{"compound": "[Mn(C2H3N3)2(H2O)4]2+ (solvent: water)", "system": "octahedral, sextet, ligand bound by 2 ring N, protonated at ring N ×2; ligand, in any protonation state: 1,2,4-triazole", "method": "ωB97M-V/SMD//B3LYP-D4 with no outer waters", "lowest Wiberg bond order from Mn to the ligand's ring N": 0.18, "highest Wiberg bond order from Mn to the ligand's ring N": 0.19, "lowest Wiberg bond order from Mn to water": 0.14, "highest Wiberg bond order from Mn to water": 0.15}